hybrid DFT (HSE06) run on monoclinic HfO2, Sc-for-Hf substitution, charge 0, spin 1/2, about C1 symmetry, nucleus: Hf with 7 O at 2.04 to 2.23 Å, 2.23 Å from the atom with the most spin (remark: a lower, rearranged state exists; the isotropic part lacks core polarization) finished: A_iso(¹⁷⁷Hf) = -14.5 MHz, ¹⁷⁷Hf anisotropic hyperfine parameter b (A∥ = a + 2b) = -0.68 MHz
DD-PBE0 on HSE06 geometries run on HfSiO4 in I41/amd, vacancy of Hf, charge -3, spin 1/2, about Cs symmetry, nucleus: Hf with 8 O at 2.11 to 2.26 Å, 4.56 Å from the atom with the most spin (remark: this charge is never the stable one; the isotropic part lacks core polarization) finished: A_iso(¹⁷⁷Hf) = -1.46 MHz, ¹⁷⁷Hf anisotropic hyperfine parameter b (A∥ = a + 2b) = -0.06 MHz
r²SCAN on HSE06 geometries run on ordered Hf0.5Zr0.5O2 in Pc, Mg-for-Hf substitution, polar orthorhombic phase, Hf and Zr in alternate (001) planes, charge -1, spin 1/2, about C1 symmetry, nucleus: Hf with 7 O at 2.03 to 2.26 Å, 2.26 Å from the atom with the most spin (remark: the isotropic part lacks core polarization) finished: A_iso(¹⁷⁷Hf) = -15.5 MHz, ¹⁷⁷Hf anisotropic hyperfine parameter b (A∥ = a + 2b) = -0.60 MHz